| formula | symmetry | case | method | remark | result |
|---|---|---|---|---|---|
| GeMg₄O₅ | No. 139 | - | DFT (r2SCAN) | - | density ρ 4.057 g/cm^3; nearest-neighbor distance averaged over all atoms 2.084 angstrom; cell length a 3.064 angstrom; lattice parameter c 21.79 angstrom; ⟨d_NN⟩ (Ge site, 6-fold coordination) 2.234 angstrom |
| Ga₄InHgS₈ | No. 111 | - | DFT (r2SCAN) | - | E_f -0.65 eV atom⁻¹ |
| Be₃Hg₂Se₃Te₂ | No. 8 | under uniaxial strain of +2% in the [010] direction | hybrid DFT (HSE06) | - | cell length a 13.36 angstrom; cell parameter along the b axis 4.076 angstrom; lattice parameter c 9.940 angstrom; density ρ 6.445 g/cm^3; nearest-neighbor distance averaged over all atoms 2.372 angstrom; shortest Be–neighbor distance in the first coordination shell 2.204 angstrom |
| PtMgLiSb | No. 216 | - | hybrid DFT (HSE06) | - | E_f -0.73 eV atom⁻¹ |
| As₂Se₃ | - | two-dimensional structure, +2.4% in-plane biaxial strain | DFT-PBEsol | without LO-TO splitting | maximum zone-center phonon frequency (no LO-TO splitting) 257 cm-1 |
| Ni3CuAl2 | P3m1 | +2.4% biaxial strain in the (11-20) plane | MACE-MPA-0 (machine-learned potential) | - | energy difference ΔE with respect to the unstrained lattice 11.19 meV/atom; mean in-plane stress (negative in compression) 5.978 GPa |
| CdPb₄S₄Te | No. 87 | under uniaxial strain of +0.5% in the [100] direction | MACE-MPA-0 (machine-learned potential) | - | V/N 28.0 Å3/atom |
| LaTeSe₂O | No. 129 | - | DFT-PBEsol | - | V/N 23.1 Å3/atom |
| PtMg7 | Fm-3m | - | hybrid DFT (HSE06) | doubtful: it includes the strain energy of another functional's geometry | E_f -0.18 eV atom⁻¹ |
| HgK₂GeSe₄ | No. 121 | - | DFT (r2SCAN) | doubtful | hole effective mass m_h* harmonically averaged over directions 1.123 m_e |
| Al₃Cu₃Ru | No. 160 | - | HISS | - | density of states within about 0.2 eV of the Fermi energy 0.331 states/eV per atom |
| Cr₂V₃ | No. 139 | - | DFT (r2SCAN) | - | E_f 0.04 eV atom⁻¹ |
| Mo₂Co₂Nb₃ | No. 166 | - | hybrid DFT (HSE06) | - | magnetic moment per atom 0.58 μB per atom |
| TaPb₂FeO₆ | No. 87 | - | DFT (r2SCAN) | not the ground state | lowest zone-center optical phonon frequency (negative if imaginary) -73.10 cm-1 |
| Al₂Ru | No. 139 | - | AM05 | - | V/N 13.6 Å3/atom |
| Ti2RuGe2 | P4/mbm | - | r²SCAN+SOC | - | V/N 15.4 Å3/atom |